half-Heusler CoTiSb (under biaxial strain of +1.5% in the (001) plane, other dimensions fixed) was studied in GW (G0W0 from PBE), where its calculated energy band gap equals 1.37 eV.